Calculated properties

With r2SCAN meta-GGA, we obtain for Ba2CN2Br2 [C2/m, monoclinic] a mean distance from Br to its 14 nearest neighbours of 3.708 Å.